Calculated properties

clean Cu(100), Si atom (bonded to 3 C and Cl) of intact adsorbed SiMe3Cl, adsorbed at an areal density of 0.99/nm² by r2SCAN on r2SCAN+rVV10 geometries (remark: the hole is probably overscreened in this small cell) => Q$_{Bader}$ of Si (final state, incl. core-hole charge) 1.78 e, number of electrons gained by the adsorbate on core-hole formation from Bader analysis, which overestimates the charge transfer 0.49
Si(111), with one Cl on each top Si atom, surface Si atom (bonded to Si, and to 3 O of the adsorbate; 1.7 Å below the adsorbate-free surface's top heavy atom) beside reacted RuO4 (split into ClO2Ru (with Cl from the slab, on Si) and 2 × O (on Si)), coverage 0.87 per nm² by r2SCAN on r2SCAN+rVV10 geometries (remark: other products may be lower) => net Bader charge of the silicon atom in the ground state 2.36 e, Q$_{Bader}$ of Si (final state, incl. core-hole charge) 2.13 e
4H-SiC (space group P63mc), interstitial Au, 4H polytype, charge -1, on the Si site with 4 C at 1.88 to 1.89 Å, atom: Si with 3 C at 1.86 to 1.98 Å, 1 Au at 2.27 Å and 5 Si at 2.34 to 2.48 Å, part of the defect by DFT-r2SCAN => net Bader charge on Si in the ground state 1.69 e
MoC (space group P-6m2), Si migration by the interstitial mechanism by DFT-r2SCAN => silicon Bader net charge in the minimum-energy state 1.85 e, magnetic moment of Si in the lowest-energy state 0 μB, relaxation volume in the lowest-energy state 13.5 Å3, d$_{min}$(Si-C) in the lowest-energy configuration 1.81 Å, d$_{min}$(Si-Mo) in the lowest-energy configuration 2.32 Å
bare ($\bar{1}$11) surface of monoclinic ZrO$_{2}$, Si atom (bonded to 2 H and I, and to O of the surface) of intact adsorbed SiH2I2, adsorbed at an areal density of 0.75/nm² by r2SCAN on r2SCAN+rVV10 geometries (remark: partly dissociated, with a bond stretched by over 18%; at best metastable, as a reacted form is lower) => net Bader charge of the silicon atom in the ground state 2.62 e, Q$_{Bader}$ of Si (final state, incl. core-hole charge) 1.82 e, number of electrons gained by the adsorbate on core-hole formation from Bader analysis, which overestimates the charge transfer 0.32
C-type Y$_{2}$O$_{3}$, F$_{O}$–Si$_{Y}$ pair, charge 0, on the Y site with 6 O at 2.25 to 2.33 Å, atom: Si with 3 O at 1.70 to 1.71 Å and 3 Y at 2.90 to 3.01 Å, part of the defect by DFT-r2SCAN => net Bader charge on Si in the ground state 1.84 e
hydroxylated hexagonal La2O3(0001), with 10.0 OH per nm², Si atom (in Cl2HSi; bonded to H and 2 Cl, and to O of the surface) of reacted SiHCl3 (split into Cl2HSi (on O) and Cl (on La)), coverage 0.83 per nm² by r2SCAN on r2SCAN+rVV10 geometries (remark: one of several forms of this termination; the surface is metastable, as it has a lower form; other products may be lower; a little less sure, as it converged slowly) => Q$_{Bader}$ of Si (final state, incl. core-hole charge) 2.50 e, number of electrons gained by the adsorbate on core-hole formation from Bader analysis, which overestimates the charge transfer 0.33
clean CoSi$_{2}$(111) surface with Si–Co–Si trilayer termination, surface Si atom (bonded to 3 Co and 2 Si, and to Cl of the adsorbate; level with the adsorbate-free surface's top heavy atom; one of 2 alike) beside intact adsorbed MoCl5, adsorbed at an areal density of 0.91/nm² by r2SCAN on r2SCAN+rVV10 geometries (remark: at best metastable, as a reacted form is lower) => net Bader charge of the silicon atom in the ground state 0.71 e, Q$_{Bader}$ of Si (final state, incl. core-hole charge) -0.19 e, difference between the highest and lowest initial-state Si 2p3/2 shifts of like atoms 0.21 eV
pristine Si$_{0.5}$Ge$_{0.5}$(100) with buckled dimers in a p(2×2) arrangement, surface Si atom (bonded to 3 Ge, and to O of the adsorbate; 4.4 Å below the adsorbate-free surface's top heavy atom) beside reacted O3 (split into 3 × O (on Si)), adsorbed at an areal density of 0.82/nm² by r2SCAN on r2SCAN+rVV10 geometries (remark: one random arrangement of the alloy; other products may be lower) => net Bader charge of the silicon atom in the ground state 1.20 e, Q$_{Bader}$ of Si (final state, incl. core-hole charge) 0.43 e
α-cristobalite SiO$_{2}$(101) surface with 4.9 F atoms per nm², surface Si atom (bonded to 3 O and F, and to N of the adsorbate; 1.5 Å below the adsorbate-free surface's top heavy atom) beside intact adsorbed Zr(NMe2)4, adsorbed at an areal density of 0.61/nm² by r2SCAN on r2SCAN+rVV10 geometries (remark: at best metastable, as a reacted form is lower) => net Bader charge of the silicon atom in the ground state 3.21 e, Q$_{Bader}$ of Si (final state, incl. core-hole charge) 3.31 e